the gas-phase ion-pair formation e⁻ + CrO2H(OiPr) → Cr(O)H(OiPr)⁺ + O⁻ + e⁻ by B2GP-PLYP-D3(BJ)//ωB97X-D3(BJ) (remark: not checked against measurements; the double hybrid and the other functionals disagree; spin-contaminated) -> reaction threshold energy from thermochemistry at 0 K 14.08 eV
gas-phase dissociative ionization e⁻ + AlEt2 → AlEt⁺ + C2H5 + 2 e⁻ by r²SCAN-D4//ωB97X-D3(BJ) (remark: not checked against measurements) -> reaction threshold energy from thermochemistry at 0 K 9.01 eV
ionizing electron–TiCl3(OAc) collision in the gas phase that yields the TiCl3 cation, a neutral OAc fragment and 2 free electrons by r²SCAN-D4//ωB97X-D3(BJ) (remark: not checked against measurements) -> reaction threshold energy from thermochemistry at 0 K 12.72 eV
the gas-phase dissociative electron attachment e⁻ + PF2 → PF + F⁻ by PBE0-D3(BJ)//ωB97X-D3(BJ) (remark: not checked against measurements) -> reaction threshold energy from thermochemistry at 0 K 1.81 eV
the gas-phase dissociative ionization e⁻ + PbOF2 → PbOF⁺ + F + 2 e⁻ by ωB97M-V//ωB97X-D3(BJ) (remark: not checked against measurements; a ground state's spin is unsure) -> reaction threshold energy from thermochemistry at 0 K 11.95 eV
the gas-phase dissociative electron attachment e⁻ + Hf(MeCp)2(OMe) → Hf(MeCp)(OMe) + MeCp⁻ by ωB97M-V//ωB97X-D3(BJ) (remark: not checked against measurements; spin-contaminated) -> reaction threshold energy from thermochemistry at 0 K 2.73 eV
gas-phase dissociative ionization e⁻ + Co(CO)2(NO)(NCMe) → Co(CO)(NO)(NCMe) + CO⁺ + 2 e⁻, NCMe: acetonitrile by ωB97M-V//ωB97X-D3(BJ) (remark: not checked against measurements; spin-contaminated) -> reaction threshold energy from thermochemistry at 0 K 15.24 eV
gas-phase dissociative ionization e⁻ + AlH(NHtBu) → AlH + NHtBu⁺ (rearranged) + 2 e⁻ by ωB97M-V//ωB97X-D3(BJ) (remark: not checked against measurements) -> reaction threshold energy from thermochemistry at 0 K 7.55 eV
gas-phase dissociative ionization e⁻ + AlH(OSiMe3) → Al(OSiMe3) + H⁺ + 2 e⁻ by r²SCAN-D4//ωB97X-D3(BJ) (remark: not checked against measurements) -> reaction threshold energy from thermochemistry at 0 K 15.28 eV
GeCl⁺ + I + 2e⁻ channel in electron ionization of gaseous GeClI by B2GP-PLYP-D3(BJ)//ωB97X-D3(BJ) (remark: not checked against measurements) -> reaction threshold energy from thermochemistry at 0 K 10.13 eV
dissociative electron capture by gaseous NbF5(PH3) to give NbF4(PH3)⁻ and atomic fluorine by r²SCAN-D4//ωB97X-D3(BJ) (remark: not checked against measurements; a ground state's spin is unsure) -> reaction threshold energy from thermochemistry at 0 K 4.19 eV
dissociative ionization of gaseous WH2Cl3 into WHCl3 + H⁺ + 2 e⁻ by electron impact by r²SCAN-D4//ωB97X-D3(BJ) (remark: not checked against measurements; a structure keeps a stray imaginary mode) -> reaction threshold energy from thermochemistry at 0 K 15.82 eV
dissociative ionization of gaseous SeOCl into SeCl + O⁺ + 2 e⁻ by electron impact by PBE0-D3(BJ)//ωB97X-D3(BJ) (remark: not checked against measurements) -> reaction threshold energy from thermochemistry at 0 K 17.77 eV
dissociative electron capture by SiI yielding Si⁻ + I in the gas phase by B2GP-PLYP-D3(BJ)//ωB97X-D3(BJ) (remark: not checked against measurements) -> reaction threshold energy from thermochemistry at 0 K 1.77 eV
gas-phase dissociative ionization e⁻ + V(NEtMe) → V + NEtMe⁺ (rearranged) + 2 e⁻ by B2GP-PLYP-D3(BJ)//ωB97X-D3(BJ) (remark: not checked against measurements; a ground state's spin is unsure) -> reaction threshold energy from thermochemistry at 0 K 7.95 eV
dissociative electron capture by gaseous IrOCl3 to give IrOCl2⁻ and atomic chlorine by ωB97M-V//ωB97X-D3(BJ) (remark: not checked against measurements) -> reaction threshold energy from thermochemistry at 0 K -0.89 eV
the gas-phase dissociative ionization e⁻ + SbFCl → SbF⁺ + Cl + 2 e⁻ by ωB97M-V//ωB97X-D3(BJ) (remark: not checked against measurements) -> reaction threshold energy from thermochemistry at 0 K 11.91 eV
the gas-phase dissociative ionization e⁻ + SiHFClBr → SiHClBr + F⁺ + 2 e⁻ by r²SCAN-D4//ωB97X-D3(BJ) (remark: not checked against measurements) -> reaction threshold energy from thermochemistry at 0 K 23.93 eV
reaction SiH3Br(g) + e⁻ → SiH3⁺(g) + Br⁻(g) + e⁻ by PBE0-D3(BJ)//ωB97X-D3(BJ) (remark: not checked against measurements) -> reaction threshold energy from thermochemistry at 0 K 8.82 eV
gas-phase dissociative ionization e⁻ + TiH(NHMe)3 → TiH(NHMe)2 + NHMe⁺ (rearranged) + 2 e⁻ by PBE0-D3(BJ)//ωB97X-D3(BJ) (remark: not checked against measurements) -> reaction threshold energy from thermochemistry at 0 K 9.60 eV
the gas-phase ion-pair formation e⁻ + AlMe2I → AlMe2⁺ + I⁻ + e⁻ by ωB97M-V//ωB97X-D3(BJ) (remark: not checked against measurements) -> reaction threshold energy from thermochemistry at 0 K 6.85 eV
gas-phase dissociative ionization e⁻ + AlH2(SMe) → AlH(SMe)⁺ + H + 2 e⁻ by ωB97M-V//ωB97X-D3(BJ) (remark: not checked against measurements) -> reaction threshold energy from thermochemistry at 0 K 10.42 eV
gas-phase dissociative ionization e⁻ + VCp → V + Cp⁺ + 2 e⁻ by PBE0-D3(BJ)//ωB97X-D3(BJ) (remark: not checked against measurements; a ground state's spin is unsure) -> reaction threshold energy from thermochemistry at 0 K 12.16 eV
the gas-phase dissociative ionization e⁻ + InMeI2 → InMeI + I⁺ + 2 e⁻ by PBE0-D3(BJ)//ωB97X-D3(BJ) (remark: not checked against measurements) -> reaction threshold energy from thermochemistry at 0 K 13.19 eV